Crystal  Symmetry  Case  Method  Calculated smallest direct gap [eV]
GaBP2  R3m  -  r2SCAN  1.534
SrTa2S5O  Cm  -1% uniaxial strain along [001]  TASK  2.038
LuS2  C2/m  -  DD-RSH-CAM  3.421
scandium aluminate (ScAlO3)  R3c  -  LDA  4.731
AlGa2NP2  Imm2  -  PBEsol  0.357
K3PSe3S  Cm  -  PBEsol0  4.066
Zn3CdCsAs3  Pmm2  -  TASK  0.704
zinc aluminate spinel  Fd-3m  ε_biax = -1.5% in the (001) plane  DD-PBE0  7.271
Cu2BaSiS3Se  P1  with the lattice vectors of BaCu2GeS3Se  r2SCAN  1.616
Al2BaSiSe6  P1  ε_biax = +2.4% in the (010) plane  GW (G0W0 from HSE06)  4.198
OsNbLiSi  F-43m  -  M11  6.335
ordered Ge0.5Si0.5O2  Cmmm  under 8 GPa pressure  r2SCAN  4.355